Computed values

Calculations on Ba₃GaO₄F [I4/mcm] with r²SCAN yield an averaged Ba self-IFC of 106 N/m, an averaged Ga self-IFC of 352 N/m, an averaged O self-IFC of 137 N/m and an averaged F self-IFC of 64 N/m. Calculations on Sr₂Pd₂Al [Fdd2] with r²SCAN yield an averaged Sr self-IFC of 58 N/m, an averaged Pd self-IFC of 63 N/m and an averaged Al self-IFC of 87 N/m. With r²SCAN, we obtain for Pr₂SiO₄(CN₂) [P1̄] an averaged Pr self-IFC of 199 N/m, an averaged Si self-IFC of 748 N/m, an averaged C self-IFC of 875 N/m, an averaged O self-IFC of 273 N/m and an averaged N self-IFC of 493 N/m. With r²SCAN, we obtain for Rb2CuCr4O14·2H2O [P-1] an averaged Rb self-IFC of 30 N/m, an averaged Cu self-IFC of 221 N/m, an averaged Cr self-IFC of 980 N/m, an averaged O self-IFC of 315 N/m and an averaged H self-IFC of 251 N/m. With r2SCAN+rVV10, we obtain for TlGeS₂ [Pnma] an averaged Tl self-IFC of 26 N/m, an averaged Ge self-IFC of 198 N/m and an averaged S self-IFC of 118 N/m. Calculations on TlV₅S₈ [Cm] with r²SCAN yield an averaged Tl self-IFC of 19 N/m, an averaged V self-IFC of 161 N/m and an averaged S self-IFC of 141 N/m. Calculations on Ba₂CaBi₂ [Cmc2₁] with r2SCAN+rVV10 yield an averaged Ba self-IFC of 46 N/m, an averaged Ca self-IFC of 68 N/m and an averaged Bi self-IFC of 61 N/m. Calculations on BaPdIrO₆ [P312] with r²SCAN yield an averaged Ba self-IFC of 77 N/m, an averaged Pd self-IFC of 555 N/m, an averaged Ir self-IFC of 701 N/m and an averaged O self-IFC of 214 N/m. Calculations on cupric sulfate [C2/c] with r²SCAN yield an averaged Cu self-IFC of 221 N/m, an averaged S self-IFC of 1171 N/m and an averaged O self-IFC of 368 N/m. Calculations on Pd₂Zn [Pnma] with r²SCAN yield an averaged Pd self-IFC of 131 N/m and an averaged Zn self-IFC of 110 N/m. Calculations on cesium trichlorochromate(II) [C2/c] with r2SCAN+U+rVV10 yield an averaged Cs self-IFC of 25 N/m, an averaged Cr self-IFC of 130 N/m and an averaged Cl self-IFC of 65 N/m. Calculations on Ba₂SrGa₂As₄ [C2/m] with r2SCAN+rVV10 yield an averaged Ba self-IFC of 55 N/m, an averaged Sr self-IFC of 86 N/m, an averaged Ga self-IFC of 105 N/m and an averaged As self-IFC of 96 N/m.